We ran rev-vdW-DF2 on the reaction SiCl4* → SiCl3* + Cl* on Si-terminated NbSi2(10-12) precovered with 5.2 I per nm² (1.53 nm² cell) (remark: the surface itself rearranges) and found that its Si-Cl separation at the saddle point for the dissociating bond is 2.14 Å, its imaginary frequency of the transition state (magnitude, rigid slab) is 81 cm^-1, its Bader charge on the adsorbate in the transition state (net) is -0.43 e and its zero-point energy contribution to the forward activation barrier is -0.02 eV.

When the reaction SiH3Cl* → SiH3* + Cl* on Ni/Si-terminated NiSi(111) precovered with 1.9 (EtCp) per nm² (1.54 nm² cell) is calculated with rev-vdW-DF2, the Si-Cl separation at the saddle point for the dissociating bond is 2.40 Å, the imaginary frequency of the transition state (magnitude, rigid slab) is 60 cm^-1, the Bader charge on the adsorbate in the transition state (net) is -0.33 e and the zero-point energy contribution to the forward activation barrier is -0.02 eV.

When the Cl dissociation step SiCl3N(C(CH3)(NCH(CH3)2))(CH(CH3)2)(ad) → SiCl2N(C(CH3)(NCH(CH3)2))(CH(CH3)2)(ad) + Cl(ad) on the Co/Si-terminated CoSi2(110) slab is calculated with rev-vdW-DF2, the Si-Cl separation at the saddle point for the dissociating bond is 2.31 Å, the imaginary frequency of the transition state (magnitude, rigid slab) is 1 cm^-1, the Bader charge on the adsorbate in the transition state (net) is -0.39 e and the zero-point energy contribution to the forward activation barrier is -0.03 eV.

We ran rev-vdW-DF2 on the elementary step SiCl4* → SiCl3* + Cl* on Mo3Si(110) (Si termination) with PF3 pre-adsorbed at 3.7 per nm² (supercell area of 1.35 nm²) (remark: a lower path may have been missed; DFT didn't follow the whole path) and found that its Si-Cl separation at the saddle point for the dissociating bond is 2.24 Å, its imaginary frequency of the transition state (magnitude, rigid slab) is 119 cm^-1, its Bader charge on the adsorbate in the transition state (net) is -0.20 e and its zero-point energy contribution to the forward activation barrier is -0.02 eV.